Calculated properties

Cu3Au-type MnPt₃ (+1% biaxial strain in the (111) plane) was studied in OFR2, where its calculated VBM–CBM gap equals 0.00 eV.

hexagonal BaBr₂ (-1.5% uniaxial strain along [1-100]) was studied in GW (G0W0 from r2SCAN), where its calculated VBM–CBM gap equals 6.10 eV.

Li₅TaO₅ (space group C2/m, no. 12) was studied in vdW-DF2, where its calculated VBM–CBM gap equals 3.62 eV.

Within LDA, ScGaAlN₃ (space group P3m1, no. 156) (+1.5% biaxial strain in the (0001) plane) is found to have a calculated VBM–CBM gap of 1.24 eV.

Within HLE17, BSi2P (space group I-42d) (at 4 GPa) is found to have a calculated VBM–CBM gap of 1.19 eV.

Within optB88-vdW, WC-type RuB (+3.6% biaxial strain in the (11-20) plane) is found to have a calculated VBM–CBM gap of 0.00 eV.

EuC2 (space group I4/mmm) (+2% biaxial strain in the (001) plane) was studied in r2SCAN, where its calculated VBM–CBM gap equals 0.00 eV.

MgBr₂ (space group R3̄m, no. 166) was studied in rev-vdW-DF2, where its calculated VBM–CBM gap equals 4.20 eV. Experiment gives MgBr2 (P-3m1) a band gap of 8.2 eV.